First-principles data

HSE06+D3 gives ordered InSb0.125As0.875 (F-43m) an E_form of -0.25 eV/atom.

r2SCAN predicts that Co2NiSi6 (P-3m1) has a magnetic moment per atom of 0.00 μB/atom.

r2SCAN predicts that KAgGaAlO4 (Pc) has a magnetic moment per atom of 0.00 μB/atom.

r2SCAN predicts that the Mg3Zn8GaTe12(001) surface (P1) has an E_surf of 0.33 J/m².

a learned potential, on a structure that the potential relaxed and DFT didn't predicts that BaSc10C8 (P2221) has a volume after relaxation with a machine-learning interatomic potential instead of DFT of 16.39 Å³/atom, a ΔEf with both energy and relaxation from an ML potential instead of DFT of -0.361 eV/atom and a MLIP energy above competing phases (MLIP-relaxed structure, no DFT relaxation) of 239 meV atom⁻¹.

r2SCAN predicts that Ba3NiO4 (Cmcm) has an E_form of -2.36 eV/atom.

r²SCAN+D4 predicts that Hf2ZrSe6 (P-3m1) has an E_form of -1.55 eV/atom.

r2SCAN predicts that pyrite-type iridium ditelluride has an E_form of -0.26 eV/atom.

r2SCAN predicts that Cs2Ir5O10 (Amm2) has a density of 7.79 g/cm^3, a formation energy with respect to competing phases of 99 meV atom⁻¹, an atomization energy per atom of 4.79 eV/atom and a density of states at the Fermi level of 0.43 per eV per atom.

the study of doping limits (r²SCAN+rVV10, against HSE06's band edges) predicts that Ag2HgSnTe4 (I-42m) has an E_CBM − E_pin for n-type doping of -0.11 eV and an E_pin(p-type) − E_VBM of 0.11 eV.

r²SCAN+U, scaled to measurement predicts that LiZnScO3 (Pnma) has a Mn²⁺ emission energy (r2SCAN+U) of 1.61 eV.

r2SCAN gives ZrPt3 (P6_3/mmc) an E_form of -1.11 eV/atom.

LDA predicts that Sc2HfCO2 (P6_3/mmc) has a density of 7.73 g/cm^3, a formation energy with respect to competing phases of 248 meV atom⁻¹ and a density of states at the Fermi level of 0.08 per eV per atom.

G₀W₀@HSE06 (with r²SCAN's spin-orbit coupling added) gives Al2TeO6 (P4_2/mnm) (start: HSE06) a lowest direct HSE06+G0W0 bandgap with SOC of 5.74 eV and a minimum direct gap minus fundamental gap (G0W0 on HSE06, with spin-orbit coupling) of 0.00 eV.

r²SCAN+rVV10 predicts that the Li3SbSe4(110) surface (Pna2_1) has an E_surf of 0.36 J/m².

HSE06 gives clinopyroxene magnesium metagermanate a magnetic moment per atom of 0.00 μB/atom.

r²SCAN+D4 gives Ge2Si5H2 (Cm) a shear elastic modulus of 19 GPa and a tensile modulus of 46 GPa.

r2SCAN gives MgBeSi2N4 (I-4) a density of 3.19 g/cm^3, a formation energy with respect to competing phases of 92 meV atom⁻¹ and an atomization energy per atom of 5.54 eV/atom.

r2SCAN predicts that the ThHf2O6(201) surface (Pnma) (against: GaN) (remark: about 0.7 eV more on a face of like energy) has an ionisation potential from a semi-local functional of 6.40 eV and a χ (semilocal DFT) of 1.15 eV.

r²SCAN+rVV10 gives K8Ag8Mg8HfSn7O32 (P1) a shear elastic modulus of 42 GPa and a tensile modulus of 113 GPa.

r2SCAN predicts that the Sm3ReO8(10-1) surface (P2_1/c) has an E_surf of 0.99 J/m².

r2SCAN gives Ba2ThO4 (Pbam) a K0 of 93 GPa.

r2SCAN predicts that the LuY9Co8Al6(001) surface (Pm) has an E_surf of 1.24 J/m².

r²SCAN+rVV10 gives Sc3Ti2NiSb3 (P6_3/mcm) (no spin) a density of 6.31 g/cm^3, an atomization energy per atom of 4.73 eV/atom and a density of states at the Fermi level of 0.676 per eV per atom.